{"compound": "amorphous MoO₃ surface bearing 4.1 OH groups per square nanometer, a model of the native oxide on Mo metal", "system": "reaction O-H* + MoO2Cl2 → O-MoO2Cl* + HCl at a full inhibitor layer of 3-hexyne (bound by hexyne + H* → C6H11*; 2.7 per nm²), 1.46 nm² surface unit cell, gas-phase pressure of 10 Pa", "method": "transition-state theory on r2SCAN+rVV10", "remark": "not checked against measurements; from a constrained structure, not a true saddle; one patch of a glass that a learned potential made; the products lie above the transition state; the separated products may be too high; with estimated vibrations", "log₁₀ of the net reaction rate per surface site (s⁻¹) at 250 °C, side reactions ignored": -2.6, "log₁₀ of the net reaction rate per surface site (s⁻¹) at 400 °C, side reactions ignored": -2.2, "log₁₀ of the net reaction rate per surface site (s⁻¹) at 550 °C, side reactions ignored": -1.9}